Calculated properties

When Cs4Hg3ZnGa4Te12 in C2/c is calculated with DFT-HSE06, the calculated band gap is 1.74 eV.
When Ba2BiHgO6 in Fm-3m is calculated with DFT-r2SCAN, the root-mean-square Fermi velocity is 5.85 10⁵ m/s, the plasma frequency along a is 3.39 eV, the plasma frequency along b is 3.39 eV and the plasma frequency along c is 3.39 eV.
When barium selenite in R3m is calculated with DFT-r2SCAN, the density is 5.23 g/cm³, the energy above competing phases is 84 meV/atom and the cohesive energy is 4.60 eV/atom.
We ran Boltzmann equation in the hybrid HSE06 on CuAl2Si2As5 in C2 and found that its ratio of the best direction's lattice thermal conductivity to the worst's at 300 K by the Boltzmann equation in HSE06 is 1.13, its lattice thermal conductivity in its worst direction at 300 K by the Boltzmann equation in HSE06 is 22.08 W/(m K), its mean width of the phonons, as a share of their frequency, at 300 K by the Boltzmann equation in HSE06 is 0.45 % and its mean lattice thermal conductivity in HSE06 at 300 K is 23.5 W/(m K).
We ran r²SCAN+rVV10 on Mg2PtCu in Fm-3m and found that its magnetic moment is 0.00 μB/atom.
When LiGe2Br5 in C2/m is calculated with DD-RSH-CAM with spin-orbit coupling, the calculated band gap is 3.21 eV.
We ran DFT-r2SCAN on CsBaVSe4 in Pnma and found that its volume is 34.5 Å³/atom.
We ran DFT-HSE06 on CdBeGeO4 in Pnma and found that its calculated band gap is 3.77 eV.